Computed values

zinc-blende GaAs [F-43m], P on Ga's site, charge +1, spin 1/2, about C3v symmetry, nucleus: As with 4 Ga at 2.45 Å, 7.99 Å from the atom with the most spin, mean of 6 alike | HSE (remark: rough, as it's sensitive to the k-mesh) | quadrupole coupling eQVzz/h of ⁷⁵As 5.07 MHz | field-gradient asymmetry η 0.68
sapphire (aluminum oxide), As_Al, charge +1, spin 1/2, about C3 symmetry, nucleus: As with 6 O at 1.93 to 2.00 Å, part of the defect and with the most spin | HSE (remark: this charge is never the stable one) | quadrupole coupling eQVzz/h of ⁷⁵As 8.28 MHz | field-gradient asymmetry η 0.00 | net spin on the atom (in its Voronoi cell) 0.282 electrons | net s spin on the atom (in its PAW sphere) 0.329 electrons | net p spin on the atom (in its PAW sphere) -0.020 electrons | net d spin on the atom (in its PAW sphere) -0.005 electrons